DFT results

[PBEsol] Cs₆Au₂I₃Br [C2] (remark: doubtful): directionally averaged hole effective mass (harmonic mean) = 1.786 mₑ
[TASK] Ga₄CO₄ [I-4] (remark: doubtful): directionally averaged hole effective mass (harmonic mean) = 1.498 mₑ
[r2SCAN] Na₂Li₄AsSb [Pmm2]: directionally averaged hole effective mass (harmonic mean) = 0.396 mₑ
[r2SCAN] Na2SrBiF [P4/mmm] (remark: doubtful: two programs disagree under PBEsol): directionally averaged hole effective mass (harmonic mean) = 0.264 mₑ
[EV93] Sr2OsO6 [P-3] (remark: doubtful): directionally averaged hole effective mass (harmonic mean) = 2.050 mₑ
[rSCAN] Rb₂SeBr₄ [I4/mmm]: directionally averaged hole effective mass (harmonic mean) = 5.325 mₑ
[LDA] PbSiS₄ [I-4] (remark: doubtful: it relaxed to a cell whose proportions differ from the given one's by over 8%): directionally averaged hole effective mass (harmonic mean) = 0.548 mₑ, Voigt–Reuss–Hill shear modulus = 12.38 GPa, E_Hill = 31.39 GPa, stiffness matrix element C11 = 35.65 GPa, stiffness matrix element C12 = 6.48 GPa
[SOGGA] Sr₂TiPbO₆ [C2/m] (remark: doubtful): directionally averaged hole effective mass (harmonic mean) = 1.987 mₑ
[r2SCAN+D3(BJ)-ATM] Ag₂AsPN₄ [I-4] (remark: doubtful): directionally averaged hole effective mass (harmonic mean) = 1.500 mₑ
[LDA] ordered AlSe₀.₂₅S₀.₇₅ [Cm]: directionally averaged hole effective mass (harmonic mean) = 0.488 mₑ
[PBEsol] Li3PSe4 [Pmn21]: directionally averaged hole effective mass (harmonic mean) = 1.158 mₑ, Voigt–Reuss–Hill shear modulus = 9.07 GPa, E_Hill = 24.49 GPa, Voigt-Reuss-Hill Poisson ratio ν_VRH = 0.350, isotropic aggregate V_P = 3.411 km s⁻¹
[vdW-DF2] Bi₂SSeTe [P2₁/m]: directionally averaged hole effective mass (harmonic mean) = 0.275 mₑ
[MS-PBEl] Al₅P₂As₂Sb [Imm2] (remark: doubtful): directionally averaged hole effective mass (harmonic mean) = 0.415 mₑ
[HSEsol] Na₂TlPO₄ [I-42m] (remark: doubtful): directionally averaged hole effective mass (harmonic mean) = 0.798 mₑ
[PBEsol] HfZr3O8 [P1] (remark: doubtful): directionally averaged hole effective mass (harmonic mean) = 2.763 mₑ
[HISS] Cd₈S₂Te₃Se₃ [P1]: directionally averaged hole effective mass (harmonic mean) = 0.361 mₑ, E_mix (ref. Cd₄SSe₃ and Cd₄STe₃, both Pmn21) = 6.708 meV/atom
[GLLB-SC] Zn₂Cd₂SeTe₃ [Amm2]: directionally averaged hole effective mass (harmonic mean) = 0.197 mₑ
[PBEsol] Ca₃MgPAsI₂ [Pm]: directionally averaged hole effective mass (harmonic mean) = 0.544 mₑ, Voigt–Reuss–Hill shear modulus = 19.58 GPa, E_Hill = 49.02 GPa, maximum zone-centre phonon frequency ω_max of the modelled cell = 296.5 cm^-1, E_mix (ref. Ca₄PAsI₂ and Mg₄PAsI₂, both P2/m) = -14.22 meV/atom, Voigt-Reuss-Hill Poisson ratio ν_VRH = 0.252
[r2SCAN] ZnTiF₆ [C2/m] (remark: doubtful): directionally averaged hole effective mass (harmonic mean) = 1.360 mₑ
[PBEsol] Cu2CdCl4 [P-42m]: directionally averaged hole effective mass (harmonic mean) = 1.349 mₑ, Voigt–Reuss–Hill shear modulus = 7.55 GPa, E_Hill = 20.49 GPa, stiffness matrix element C11 = 29.61 GPa, stiffness matrix element C12 = 21.36 GPa
[EV93] Sn₃SbO₄F₃ [R3]: directionally averaged hole effective mass (harmonic mean) = 2.250 mₑ
[PBEsol] NaSrSb [F-43m] (remark: doubtful): directionally averaged hole effective mass (harmonic mean) = 3.435 mₑ
[r2SCAN+rVV10] YPb₂BiO₆ [C2/m]: directionally averaged hole effective mass (harmonic mean) = 1.424 mₑ
[LAK] MgLaNO [P4/mmm] (remark: doubtful): directionally averaged hole effective mass (harmonic mean) = 0.699 mₑ